DFT results

Task: estimate the DFT (PBEsol) result for Fe3 Pt1 (0001) [No. 166] (d_slab = 3.4 Å).
Answer: net spin moment 2.29 μB per atom

Task: estimate the r2SCAN meta-GGA result for a carbon atom occupying an oxygen lattice site in Ba2 La1 O6 Ru1 [No. 148] (substitution level 1/18) (remark: not the ground state).
Answer: M_tot per cell 7 Bohr magnetons and largest atomic spin magnetic moment 1.813 Bohr magnetons

Task: estimate the PBE0 result for a platinum atom occupying a copper lattice site in chalcopyrite-type CuPN2 (substitution level 1/8) (remark: doubtful).
Answer: calculated width of the largest electronic gap close to EF 2.294 eV

Q: What does r2SCAN meta-GGA give for Au1 Bi1 Sn1 (11-20) [No. 156] (d_slab = 8.4 Å)?
A: The mean density of states in a window of roughly ±0.2 eV centred on EF is 0.563 states/eV per atom.

Task: estimate the r2SCAN meta-GGA result for the neutral indium vacancy (next to 5 Ag and 6 In) in Ag3 In6 Ni1 [No. 156] (30 atoms per supercell, pure elements as reference) (remark: doubtful).
Answer: formation energy 0.44 eV

Task: estimate the HSE06 hybrid DFT result for the (100) surface of LaRhGa [P4/nmm] (10.7 Å film).
Answer: workfunction 3.21 eV

Task: estimate the HSE06 hybrid DFT result for a neutral Ga-on-In antisite (site 1 of 5) in In5Ga2PSb6 [Cm] (42-atom cell).
Answer: calculated energy gap between occupied and unoccupied states 0.079 eV

Task: estimate the r2SCAN meta-GGA result for La1 O4 Ta1 (101) [No. 88] (d_slab = 9.7 Å).
Answer: ionization energy 5.49 eV

Q: What does DFT (PBEsol) give for Ba1 Ga1 Pd1 [No. 194]?
A: The mean density of states in a window of roughly ±0.4 eV centred on EF is 0.756 states/eV per atom.

Q: What does HSE06 hybrid DFT give for a neutral indium interstitial in Al1 In4 Sb5 [No. 82] (40-site supercell)?
A: The calculated energy gap between occupied and unoccupied states is 0.000 eV.

Q: What does r2SCAN meta-GGA give for S2 Se1 Te2 Zn5 (100) [No. 119] (d_slab = 6.1 Å)?
A: The surface energy is 0.41 J/m2.

Q: What does r2SCAN-L give for a sheet of TaMo2S3Se3 [Cm] (1 layer)?
A: The mean density of states in a window of roughly ±0.2 eV centred on EF is 0.354 states/eV per atom.

Task: estimate the DFT (PBEsol) result for neutral lithium at an interstitial site in Ba2 F6 Mg1 [No. 164] (27 atoms per supercell, pure elements as reference).
Answer: formation energy 1.80 eV

Task: estimate the HSE06 hybrid DFT result for a tellurium atom occupying an iodine lattice site (site 2 of 2) in I6 K2 Sc1 Tl1 [No. 146] (substitution level 1/24).
Answer: a 8.538 Å, lattice constant c 21.94 Å, average distance from the dopant atom to the nearest neighboring atom 2.870 Å and volume change per atom 0.010 %

Task: estimate the DFT (PBEsol) result for a copper atom occupying a zinc lattice site in Ga1 Li1 O4 Zn2 [No. 121] (substitution level 1/8).
Answer: M_tot per cell 1 Bohr magnetons and largest atomic spin magnetic moment 0.575 Bohr magnetons

Task: estimate the r2SCAN meta-GGA result for the neutral tellurium vacancy (site 2 of 3) in Mg2 S1 Te3 Zn2 [No. 6] (32-site supercell).
Answer: mean radial shift ⟨Δr⟩ of the defect's first neighbours (negative if inward) -0.243 Å and largest displacement of a host atom 0.899 Å

Q: What does HSE06 hybrid DFT give for Co3 Sc2 Si1 (10-10) [No. 194] (d_slab = 8.6 Å)?
A: The calculated band gap is 0.00 eV.

Q: What does r2SCAN+D3(BJ) give for As2 Na5 Rb1 (010) [No. 71] (d_slab = 13.4 Å)?
A: The calculated direct gap Eg,dir is 0.416 eV.

Task: estimate the r2SCAN+SOC result for In1 Ta4 [No. 87].
Answer: mean density of states in a window of roughly ±0.2 eV centred on EF 0.589 states/eV per atom

Q: What does HSE06 hybrid DFT give for Al1 As2 Ga3 P2 [No. 6]?
A: The a is 6.461 Å, the unit-cell parameter b is 3.925 Å, the lattice constant c is 6.799 Å, the mass density is 4.314 g/cc, the mean distance to the closest neighbouring atom is 2.387 Å and the As–neighbour distance averaged over the 4 closest atoms is 2.441 Å.

Task: estimate the rVV10 result for a bismuth atom occupying a mercury lattice site in cinnabar-type HgO (substitution level 1/12).
Answer: substitution energy -1.31 eV

Q: What does DFT (PBEsol) give for a gallium atom occupying a silicon lattice site in Fe3C-type Pt3Si (substitution level 1/8)?
A: The substitution energy is 0.41 eV.

Q: What does MS1 give for Rh8 V1 (110) [No. 139] (d_slab = 11.3 Å)?
A: The calculated band gap is 0.00 eV.

Q: What does PBEsol+DMFT give for Ir1 Rh2 Zn1 [No. 119]?
A: The calculated band gap is 0.00 eV.